DFT results

reaction Co(iPr-amd)2(g) + 2 SiH3CH3(g) → CoSi2(s) + 2 CH3CCH(g) + 4 CH3CN(g) + 2 C2H4(g) + 9 H2(g), iPr-amd: N,N'-diisopropylacetamidinate by rev-vdW-DF2 (remark: this method missed its lab check, putting depositions too far uphill) → electronic energy change of the reaction, ΔE 10.45 eV, Gibbs free energy of reaction at 200 °C and 1 bar partial pressure of each gas -1.07 eV, Gibbs free energy of reaction at 300 °C and 1 bar partial pressure of each gas -3.06 eV, Gibbs free energy of reaction at 400 °C and 1 bar partial pressure of each gas -5.06 eV
amorphous Al2O3 with 7.2 OH per nm², C atom (bonded to 3 C) of intact adsorbed benzaldehyde, coverage 0.90 per nm² by PBEsol ΔSCF on r²SCAN+rVV10 geometries (remark: its lab check passed, but had no case like this; one small patch, and a learned potential made the glass; the surface is metastable, as it has a lower form; less sure, as electrons probably drifted into a level that the hole pulls down) → C 1s binding energy (referenced to the vacuum level of the adsorbate-free surface, calibrated to one measured line) 290.91 eV
Si, substitutional Er impurity, 1×10²⁰ cm⁻³ defects in the -1 charge state, Er displaced from the lattice site on relaxation, without phonon–carrier scattering by HSE06 (partly with r²SCAN force constants) + T-matrix and Boltzmann transport (remark: the same calculation in r2SCAN missed its lab check on dopants that give free carriers; from a small supercell, whose images affect the defect strongly; rough, as an atom is too loosely held to be harmonic) → relative lowering of the 300 K lattice thermal conductivity 79 %, excess thermal resistivity at 300 K 22 m K/kW
bare Ir(111) surface, Si atom (in Br2Si; bonded to 2 Br, and to 2 Ir of the surface) of reacted SiBr4 (split into Br2Si (on Ir) and 2 × Br (on Ir)), surface concentration Γ = 0.98 nm⁻² by r²SCAN ΔSCF on r²SCAN+rVV10 geometries (remark: its lab check passed, but had no case like this; other products may be lower) → E_B(Si 2p3/2) (E_F = 0, calibrated to one experimental line) 100.25 eV